First-principles data

Task: estimate the DFT-PBEsol result for CaPtPdIn in F-43m.
Answer: E_form -0.7 eV/atom